Calculated properties

## ScCo2 (Fd-3m), neutral Co vacancy, 24-atom cell
PBE results
mean outward NN displacement Δr around the defect: -0.017 Å
maximum host-atom displacement Δr_max: 0.027 Å

## TiNb3Al2C2 (P3m1), neutral Nb vacancy (site 2 of 3), 32-atom cell
PBE results
mean outward NN displacement Δr around the defect: 0.047 Å
maximum host-atom displacement Δr_max: 0.097 Å